Simulation summary

We ran RPBE on rescaled r2SCAN geometries on the point defect $\mathrm{Ar_{i}}$ in titanium monocarbide (Fm$\bar{3}$m) (Ar kicks one C atom off its site and occupies it, Ar pressure of 1 bar, assuming no compound formation) (remark: not checked against measurements; the lowest interstitial has a host atom off its site, which may take a high barrier to reach) and found that its log₁₀ solubility of Ar (Ar/host atomic ratio) at 100 °C is -133.4, its log₁₀ solubility of Ar (Ar/host atomic ratio) at 400 °C is -76.6 and its log₁₀ solubility of Ar (Ar/host atomic ratio) at 800 °C is -50.2.